DFT-r2SCAN gives Mg16Co15Ge16As in I-42m a calculated bandgap of 0.00 eV.
DFT-r2SCAN gives Ta2Be17 in R-3m a calculated bandgap of 0.00 eV.